Calculated properties

Si vacancy near the interface between SiO2 and relaxed Si0.75Ge0.25(001), 7.9 Å into the Si0.75Ge0.25 from interface 1, at a site bonded to 1 Ge + 3 Si by HSE06 (remark: one site in one model; one charge is only metastable; this method missed its lab check) => thermodynamic charge transition level ε(+2/+1) referenced to the Si0.75Ge0.25 valence band maximum -0.30 eV, trap level (+2/+1) below EC of Si0.75Ge0.25 1.31 eV, E(+2/+1) − EV, with EV of amorphous SiO2 3.86 eV, energy from the +2/+1 transition level up to the amorphous SiO2 CBM 3.61 eV, thermodynamic charge transition level ε(+1/0) referenced to the Si0.75Ge0.25 valence band maximum -0.04 eV, trap level (+1/0) below EC of Si0.75Ge0.25 1.05 eV
B on Si's site with added H near the interface of pseudomorphic Si0.75Ge0.25 on Si(001), 0.7 Å into the Si from interface 1 by HISS (remark: one site in one model; one charge is only metastable; the passivant doesn't stay bonded at the defect; the same calculation in HSE06 missed its lab check) => thermodynamic charge transition level ε(0/-1) referenced to the Si0.75Ge0.25 valence band maximum 2.09 eV, thermodynamic charge transition level ε(0/-2) referenced to the Si0.75Ge0.25 valence band maximum 1.39 eV